DFT results

According to DFT (PBEsol), Ga5Mn2 (space group P4/mbm, tetragonal) (+3.6% biaxial (110) strain at constant perpendicular cell length) has a calculated energy band gap of 0.00 eV.
At the DFT (LDA) level, C28H18P6 (space group P-1, triclinic) shows a calculated energy band gap of 1.31 eV.
At the DFT (r2SCAN) level, FeCuLuBaO5 (space group P4mm, tetragonal) (+0.75% strain applied along the [110] axis) (remark: not the ground state) shows a calculated energy band gap of 0.00 eV.
According to BEEF-vdW, AlCo2 (space group P63/mmc, hexagonal) has a calculated energy band gap of 0.00 eV.
According to OFR2, Sb2CuTe4 (space group P3m1, trigonal) has a calculated energy band gap of 0.00 eV.
At the rVV10 level, C18H22P2O4 (space group P-1, triclinic) shows a calculated energy band gap of 3.01 eV.
At the r²SCAN+rVV10 level, Ni5Co2Fe5 (space group C2/m, monoclinic) ([010], [001] shear strain component = +3.38%) shows a calculated energy band gap of 0.00 eV.
At the r²SCAN+D4 level, CdMgS2 (space group P4/mmm, tetragonal) (cell parameters taken from MgCdSe2) shows a calculated energy band gap of 0.71 eV.
According to HSE06+D3(BJ), C5H5Br2N (space group Pca21, orthorhombic) (at 3 GPa) has a calculated energy band gap of 3.35 eV.
At the DFT (PBEsol) level, Bi2Si3O9 (space group P63/m) (+0.75% biaxial strain in the (10-10) plane) shows a calculated energy band gap of 3.48 eV.
At the mBEEF level, NaAlSnPbO6 (space group R3) shows a calculated energy band gap of 1.27 eV.
At the r²SCAN+D3(BJ) level, Zr5S6Te4 (space group P3m1, trigonal) shows a calculated energy band gap of 0.00 eV.
According to OFR2, Sb2GaP2As (space group I4mm) has a calculated energy band gap of 0.00 eV.
At the PBEsol+D3(BJ) level, cubic RbCdF3 (space group Pm-3m) shows a calculated energy band gap of 3.00 eV.
According to PBEsol+DMFT, RhV (space group Pmma, orthorhombic) has a calculated energy band gap of 0.00 eV.
At the hybrid DFT (HSE06) level, Nb5Ge3 (space group I4/mcm) (+1% biaxial strain in the (100) plane, other dimensions held) shows a calculated energy band gap of 0.00 eV. Experimentally, unstrained Nb5Ge3 (I4/mcm) has a band gap of 0 eV (a metal, no gap).